Q: What does r²SCAN+rVV10 give for a shorted MIM capacitor with a wurtzite Al₀.₆₇Sc₀.₃₃N(0001) dielectric and Pt(111) electrodes (8 cation planes thick, ordered alloy with zigzag chains of the rarer cation, fcc Pt strained to fit the film, abrupt single-domain model, with 1/3 N added for each outermost cation at its top interface, polarized toward the top interface, at the interface that the polarization points away from) (remark: not checked against measurements)?
A: The N_contacts/A for Al(film)–Pt(electrode) is 21.7 per nm², the minimum d(Al–Pt) across the interface (film Al, electrode Pt) is 3.03 angstrom and the avg. contact length, film Al to electrode Pt is 3.05 angstrom.